Lu₂NbO₅(OH) (No. 1) (NSP calculation) was studied in r2SCAN, where its mass per unit volume equals 8.03 g cm⁻³ and its cohesive energy equals 6.61 eV/atom.
calcium ferrate(IV) (CaFeO₃) (No. 167) was studied in r2SCAN+U, where its mass per unit volume equals 4.46 g cm⁻³, its decomposition energy ΔE_d (compound minus competing phases) equals 9 meV atom⁻¹ and its density of states at the Fermi energy equals 0.11 per eV per atom.
KCoMnF₇ (No. 74) was studied in r2SCAN+U, where its mass per unit volume equals 3.31 g cm⁻³.
Within r2SCAN+D4, LuAgSe₂ (No. 19) is found to have a mass per unit volume of 7.75 g cm⁻³ and a decomposition energy ΔE_d (compound minus competing phases) of 8 meV atom⁻¹. As measured, it has a density of 7.64 g/cm³ (orthorhombic, AgErSe2 type, X-ray density).
SbSI (P21/m) was studied in r2SCAN+D4, where its mass per unit volume equals 4.89 g cm⁻³. As measured, SbSI (phase not stated) has a density of 5250 kg/m³ (273 K).
sodium tribromide (NaBr₃) (No. 12) was studied in r2SCAN, where its mass per unit volume equals 3.29 g cm⁻³, its decomposition energy ΔE_d (compound minus competing phases) equals 23 meV atom⁻¹ and its cohesive energy equals 2.15 eV/atom.
Within r2SCAN, TiNiH3 (Cmcm) is found to have a mass per unit volume of 5.35 g cm⁻³, a decomposition energy ΔE_d (compound minus competing phases) of -11 meV atom⁻¹, a cohesive energy of 3.62 eV/atom and a density of states at the Fermi energy of 0.32 per eV per atom.
Tl2ZnBr4 (P21/m) was studied in r2SCAN+rVV10, where its mass per unit volume equals 5.95 g cm⁻³, its decomposition energy ΔE_d (compound minus competing phases) equals -20 meV atom⁻¹ and its cohesive energy equals 2.76 eV/atom.
Within r2SCAN, spinel CdRh₂O₄ is found to have a mass per unit volume of 7.46 g cm⁻³, a decomposition energy ΔE_d (compound minus competing phases) of -52 meV atom⁻¹ and a cohesive energy of 4.38 eV/atom.
BaTh₆Pt₃ (No. 186) was studied in r2SCAN, where its mass per unit volume equals 11.87 g cm⁻³, its decomposition energy ΔE_d (compound minus competing phases) equals 152 meV atom⁻¹, its cohesive energy equals 6.11 eV/atom and its density of states at the Fermi energy equals 0.96 per eV per atom.
Within r2SCAN+U, K₄MgCr₂F₁₁ (No. 123) is found to have a mass per unit volume of 3.13 g cm⁻³ and a decomposition energy ΔE_d (compound minus competing phases) of 34 meV atom⁻¹.
Within r2SCAN+rVV10, Fr₃AlCl₆ (No. 14) is found to have a mass per unit volume of 4.40 g cm⁻³ and a decomposition energy ΔE_d (compound minus competing phases) of 46 meV atom⁻¹.
Within r2SCAN+D4, Mo₃SbTe₅ (No. 164) is found to have a mass per unit volume of 7.45 g cm⁻³, a decomposition energy ΔE_d (compound minus competing phases) of 413 meV atom⁻¹ and a density of states at the Fermi energy of 0.56 per eV per atom.
Within r2SCAN, CaBeO₂ (No. 152) is found to have a mass per unit volume of 3.21 g cm⁻³ and a cohesive energy of 5.96 eV/atom.
CePtSb (No. 186) was studied in PBE, where its mass per unit volume equals 10.32 g cm⁻³, its decomposition energy ΔE_d (compound minus competing phases) equals 26 meV atom⁻¹, its cohesive energy equals 5.25 eV/atom and its density of states at the Fermi energy equals 1.79 per eV per atom.
Cs2SnBiAs (C2/m) was studied in r2SCAN, where its mass per unit volume equals 4.90 g cm⁻³, its decomposition energy ΔE_d (compound minus competing phases) equals 4 meV atom⁻¹ and its cohesive energy equals 2.47 eV/atom.
rhodochrosite (manganese carbonate) (No. 167) was studied in r2SCAN, where its mass per unit volume equals 3.73 g cm⁻³, its decomposition energy ΔE_d (compound minus competing phases) equals -87 meV atom⁻¹ and its cohesive energy equals 5.61 eV/atom. In experiments on MnCO3 (R-3c), the density is 3.7 g/cm³ (rhodochrosite, at STP).
Within r2SCAN, SrZnAl₂Ge (No. 107) is found to have a mass per unit volume of 4.52 g cm⁻³, a decomposition energy ΔE_d (compound minus competing phases) of 21 meV atom⁻¹, a cohesive energy of 3.25 eV/atom and a density of states at the Fermi energy of 0.26 per eV per atom.
Within r2SCAN+rVV10, EuIF (No. 166) is found to have a mass per unit volume of 5.85 g cm⁻³, a decomposition energy ΔE_d (compound minus competing phases) of 137 meV atom⁻¹ and a cohesive energy of 4.51 eV/atom.
Within r2SCAN, ScNiSi (No. 12) is found to have a mass per unit volume of 4.92 g cm⁻³, a decomposition energy ΔE_d (compound minus competing phases) of 93 meV atom⁻¹, a cohesive energy of 5.27 eV/atom and a density of states at the Fermi energy of 0.42 per eV per atom.
Ce₃Np₂O₁₀ (No. 166) was studied in r2SCAN, where its mass per unit volume equals 8.74 g cm⁻³, its decomposition energy ΔE_d (compound minus competing phases) equals 1 meV atom⁻¹ and its cohesive energy equals 6.98 eV/atom.
Within r2SCAN+rVV10, Ba₂AgBi (No. 225) is found to have a mass per unit volume of 6.76 g cm⁻³, a decomposition energy ΔE_d (compound minus competing phases) of 48 meV atom⁻¹ and a cohesive energy of 3.33 eV/atom.
iron(III) bromide (FeBr₃) (No. 58) was studied in r2SCAN+U+rVV10, where its mass per unit volume equals 4.75 g cm⁻³ and its decomposition energy ΔE_d (compound minus competing phases) equals 59 meV atom⁻¹. Experimentally, FeBr3 (hexagonal, R-3) has a density of 4.5 g/cm³.
Within r2SCAN+rVV10, CdMn₃S₄ (No. 31) is found to have a mass per unit volume of 3.81 g cm⁻³, a decomposition energy ΔE_d (compound minus competing phases) of 11 meV atom⁻¹ and a cohesive energy of 4.02 eV/atom.
Within r2SCAN+U, AgMnF₄ (No. 14) is found to have a mass per unit volume of 5.08 g cm⁻³ and a decomposition energy ΔE_d (compound minus competing phases) of -14 meV atom⁻¹.
KVO3 (Pm-3m) was studied in PBE, where its mass per unit volume equals 4.09 g cm⁻³, its decomposition energy ΔE_d (compound minus competing phases) equals 296 meV atom⁻¹ and its cohesive energy equals 5.20 eV/atom. Experimentally, KVO3 (orthorhombic, Pbcm) has a density of 2.9 g/cm³ (directly measured).
Within r2SCAN+rVV10, Rb3Cu4Br12 (Im-3m) is found to have a mass per unit volume of 4.70 g cm⁻³, a decomposition energy ΔE_d (compound minus competing phases) of 64 meV atom⁻¹, a cohesive energy of 2.79 eV/atom and a density of states at the Fermi energy of 0.31 per eV per atom.
LiV₂F₇ (No. 15) was studied in r2SCAN+U, where its mass per unit volume equals 3.58 g cm⁻³ and its decomposition energy ΔE_d (compound minus competing phases) equals 5 meV atom⁻¹.
vanadium dioxide (VO₂) (No. 74) was studied in r2SCAN, where its mass per unit volume equals 4.20 g cm⁻³, its cohesive energy equals 6.05 eV/atom and its density of states at the Fermi energy equals 0.226 per eV per atom. Experiment gives VO2 (P21/c) a density of 4.65 g/cm³. Experiment gives VO2 (P21/c) a cohesive energy of 5.96 eV per atom (heats of formation).
Within r2SCAN+rVV10, Cr₃TeIBr₆ (No. 156) is found to have a mass per unit volume of 4.79 g cm⁻³, a decomposition energy ΔE_d (compound minus competing phases) of 16 meV atom⁻¹ and a cohesive energy of 3.11 eV/atom.
Li₂Al₃B₁₀ (No. 65) was studied in PBE, where its mass per unit volume equals 2.66 g cm⁻³, its decomposition energy ΔE_d (compound minus competing phases) equals 36 meV atom⁻¹, its cohesive energy equals 5.20 eV/atom and its density of states at the Fermi energy equals 0.19 per eV per atom.
Within r2SCAN+rVV10, PbSn2F6 (P1) is found to have a mass per unit volume of 5.99 g cm⁻³ and a cohesive energy of 4.18 eV/atom.